DFT results

AlIn2P3 (C2/m), (001) biaxial strain, ε∥ = +2.25%, ε⊥ = 0 / DFT-r2SCAN / density of states within about 0.2 eV of the Fermi energy 0.307 states/eV per atom / elastic strain energy 9.153 meV/atom / average in-plane normal stress (+ tensile, − compressive) 3.327 GPa
Hg3TeSe2 (Cmc21), uniaxial strain ε = -2% along [001] / Stillinger-Weber (force field) / cell volume per atom 29.7 Å³/atom
Al4Co5 (I4/mmm), biaxially strained by -4.5% in the (001) plane / mBEEF / density of states within about 0.2 eV of the Fermi energy 0.442 states/eV per atom / degree of spin polarisation around EF 3.17 % / maximum site-projected spin moment 1.325 Bohr magnetons
PbTeWO6 (P3) / DFT-HSE06 / electron effective mass 1.02 m_e